Calculated properties

Task: estimate the MACE-MPA-0 (machine-learned potential) result for Ga2AlN3 (Cm) (+0.75% biaxial strain in the (001) plane).
Answer: energy relative to the unstrained cell 1.272 meV/atom and mean in-plane stress, positive in tension 2.375 GPa

Task: estimate the PBEsol result for HfWO4 (Pc, monoclinic) (shear strain of +4.5% between the [001] and [010] directions).
Answer: energy relative to the unstrained cell 8.806 meV/atom and shear stress 5.770 GPa

Q: What does PET-MAD-S 1.6 (machine-learned potential) give for GeSi2C2 (R3m, rhombohedral) (ε_biax = +1.6% in the (0001) plane)?
A: The energy relative to the unstrained cell is 6.522 meV/atom and the mean in-plane stress, positive in tension is 5.183 GPa.

Q: What does rev-vdW-DF2 give for WMo3SeTe7 (Pm, monoclinic) (ε_biax = +0.8% in the (001) plane) (remark: doubtful)?
A: The energy relative to the unstrained cell is 1.220 meV/atom.

Task: estimate the MACE-MPA-0 (machine-learned potential) result for PtRu3 (R-3m) (-1.5% uniaxial strain along [1-100]).
Answer: energy relative to the unstrained cell 4.936 meV/atom and uniaxial stress, positive in tension -7.343 GPa

Task: estimate the PET-OMat-S (machine-learned potential) result for Ni2GeSi (P21, monoclinic) (ε_biax = -1.6% in the (001) plane).
Answer: energy relative to the unstrained cell 1.707 meV/atom and mean in-plane stress, positive in tension -1.241 GPa

Task: estimate the EAM (force field) result for MoCo2Al (Fm-3m) (-3% uniaxial strain along [001]).
Answer: energy relative to the unstrained cell 1.696 meV/atom and uniaxial stress, positive in tension -1.494 GPa

Q: What does PBEsol+D3(BJ) give for rock salt CsBr (ε_biax = -3% in the (001) plane)?
A: The energy relative to the unstrained cell is 13.15 meV/atom and the mean in-plane stress, positive in tension is -1.780 GPa.

Task: estimate the LDA result for In2AlP2Sb (I-4m2, tetragonal) (ε_biax = -0.75% in the (001) plane).
Answer: energy relative to the unstrained cell 0.820 meV/atom and mean in-plane stress, positive in tension -0.688 GPa

Task: estimate the PBEsol result for PbSn2SSe2 (P-3m1, trigonal) ((11-20)-plane biaxial strain: -3.6%, cell clamped out of plane) (remark: doubtful).
Answer: energy relative to the unstrained cell 32.03 meV/atom

Task: estimate the vdW-DF result for BaTeSe (Fmmm, orthorhombic) (ε_biax = -1% in the (010) plane).
Answer: energy relative to the unstrained cell 1.764 meV/atom and mean in-plane stress, positive in tension -0.779 GPa

Q: What does PET-OMat-S (machine-learned potential) give for BiMnO3 (R3m) (-2% biaxial strain in the (11-20) plane)?
A: The energy relative to the unstrained cell is 5.648 meV/atom and the mean in-plane stress, positive in tension is -3.466 GPa.